Ba2CdNbO6 (Fm-3m), (210) surface by r2SCAN meta-GGA → surface energy σ 0.87 J/m²
orthorhombic YMgScS4 (Imma) by r2SCAN meta-GGA → net magnetic moment μ 0.00 Bohr magnetons per atom
rhombohedral Ti6MnFe14Si7 (R3) by r2SCAN+DMFT at 600 K with a fixed double counting, paramagnetic, with an assumed rate for phonons → DMFT resistivity at 600 K 1675 uOhm cm
PrCu2Ga3 (P6/mmm) by r2SCAN meta-GGA → mass density 7.79 g/cm^3, energy relative to competing phases 45 meV per atom, density of states at the Fermi level 0.28 per eV per atom
orthorhombic Ta3WNi4B4 (Pmn2_1) by r2SCAN meta-GGA → mass density 13.03 g/cm^3, energy relative to competing phases 6 meV per atom, cohesive energy (E_coh) 6.86 eV/atom, density of states at the Fermi level 0.45 per eV per atom
trigonal BaCu2SnTe2Se2 (P3_121), temperature: 300 by derived from AMSET without the carriers' screening of phonons (r2SCAN's bands fitted to HSE06's, with spin-orbit coupling), and from the phonons' Boltzmann equation (r2SCAN+rVV10) → ZT_max (n-type, T = 600 K, κph scaled from 300 K) 0.95
monoclinic SrPtAs2 (P2_1/c) by r2SCAN meta-GGA → bulk elastic modulus 67 GPa
tetragonal CaFeN (P4/mmm), temperature: 300 by Boltzmann equation in r2SCAN (remark: without scattering by electrons or spins; metallic, and in good metals electrons carry most of the heat; the lattice part leaves out scattering by electrons, so may be too high) → r2SCAN BTE lattice thermal conductivity at 300 K, averaged over x, y and z 34.49 W/mK, lattice thermal conductivity along the least conductive direction at 300 K (r2SCAN) 17.16 W/mK, lattice thermal conductivity anisotropy κ_max/κ_min at 300 K (r2SCAN) 4
tetragonal ScGeTe (P4/nmm) by anisotropic Eliashberg theory in r2SCAN → anisotropic Migdal–Eliashberg critical temperature Tc calculated with r²SCAN 4.8 K
orthorhombic thionyl fluoride (SOF2) (Pca2_1), (211) face by r2SCAN+rVV10 → surface energy σ 0.18 J/m²
orthorhombic LiGa6Si (Cmc2_1) by AMSET without the carriers' screening of phonons (r2SCAN's bands fitted to HSE06's, with spin-orbit coupling) → Fröhlich scattering fraction for holes in the impurity-free crystal at 900 K 91 %, p-type power factor anisotropy at 900 K (AMSET, best-axis peak over worst-axis value at the same doping) 8.2, peak thermoelectric power factor (PF) for holes along the most favorable axis calculated with AMSET at 900 K 59.7 μW/(cm K²), AMSET-predicted p-type electrical conductivity at a carrier density of 10¹⁹ cm⁻³ and T = 900 K 64 S/cm, AMSET-calculated mobility at 900 K for a hole concentration of 10¹⁹ cm⁻³ 40 cm2/V·s
CeHf7O16 (P1), temperature: 300 by Boltzmann equation in PET-OMat, on a structure that the potential relaxed and DFT didn't → fractional contribution of the wave-like channel to κph at T = 300 K from the BTE using a machine-learning potential (MLP) 13.08 %, four-phonon scattering fraction for heat-carrying phonons at 300 K (BTE, MLIP) 4.4 %, mean free path above which phonons carry half of the heat at 300 K (Boltzmann transport, machine-learned potential) 30.6 nm, a-axis lattice thermal conductivity at 300 K (BTE, machine-learned potential) 5.06 W/mK, κ_lat along the b axis at 300 K from the phonon Boltzmann equation with a machine-learned potential 5.04 W/mK, c-axis lattice thermal conductivity at 300 K from the Boltzmann transport equation with a machine-learned potential 5.31 W/mK
tetragonal ordered Sn0.25Ge0.5Si0.25 (I-42d) by r2SCAN meta-GGA → maximum directional lattice thermal conductivity at 300 K from the Boltzmann transport equation with r2SCAN 30.38 W/mK
monoclinic KCa3GaAl2Ge3O14 (Cm) by r2SCAN+rVV10 → E_form -2.66 eV/atom
monoclinic calcium peroxide (CaO2) (C2/c) by r2SCAN meta-GGA → E_form -2.17 eV/atom [experiment: CaO2 (I4/mmm): formation enthalpy -157.5 kcal/mol]
rhombohedral BiScCl6 (R3), gap: HSE06, wavelength: 193, period: 100, width: 30, height: 200 by Meep, on r2SCAN with the gap of HSE06 → wire-grid polarisation extinction ratio for 193 nm light 55.9 dB, wire-grid transmission for the passed polarisation at 193 nm 19 %
delafossite CuScO2 (R-3m), temperature: 300 by Boltzmann equation in PET-MAD, on a structure that the potential relaxed and DFT didn't → fractional contribution of the wave-like channel to κph at T = 300 K from the BTE using a machine-learning potential (MLP) 0.68 %, four-phonon scattering fraction for heat-carrying phonons at 300 K (BTE, MLIP) 12.9 %, mean free path above which phonons carry half of the heat at 300 K (Boltzmann transport, machine-learned potential) 83.9 nm, a-axis lattice thermal conductivity at 300 K (BTE, machine-learned potential) 18.90 W/mK, κ_lat along the b axis at 300 K from the phonon Boltzmann equation with a machine-learned potential 18.90 W/mK, c-axis lattice thermal conductivity at 300 K from the Boltzmann transport equation with a machine-learned potential 36.19 W/mK
trigonal ScTi2B2N2 (P-3m1) by phonons alone in r2SCAN, at 300 K → electronic mean free path ℓ at T = 300 K from r²SCAN, with any spin–orbit coupling correction included 9.2 nm, phonon contribution to the electrical resistivity at 300 K at the r2SCAN level, with any spin-orbit coupling (SOC) correction included 24.41 uOhm cm
triclinic Y3Cu8MgO16 (P1), element: Mg by r2SCAN+U, harmonic → lowest optical phonon frequency at Γ from r2SCAN+U (negative if imaginary) 112 cm-1, max. phonon frequency at q = 0 (r2SCAN+U, without NAC) 666 cm-1, min ωph(q) over cell-doubling q (r2SCAN+U, < 0 if imaginary) 65 cm-1, largest imaginary phonon frequency (r2SCAN+U, reported as negative, 0 if none) 0 cm-1, maximum phonon frequency (r2SCAN+U) 671 cm-1, average vibrational frequency from r2SCAN with a Hubbard U correction 357 cm-1
Ba4AgHgGeSb (R3m), (01-12) surface by r2SCAN meta-GGA → surface energy σ 0.46 J/m²
monoclinic ZnSb2 (P2_1/c) by r2SCAN+rVV10 → net magnetic moment μ 0.00 Bohr magnetons per atom
calcite-type GaBO3 (R-3c) by r2SCAN+rVV10 → E_form -2.40 eV/atom
hexagonal Ca3Mg6SnGeSi3(11-20) surface (P6_3) by r2SCAN meta-GGA → ionization potential (IP) 2.54 eV
rhombohedral NiMn4O5 (R-3m) by r2SCAN+U → mass density 5.64 g/cm^3, energy relative to competing phases 17 meV per atom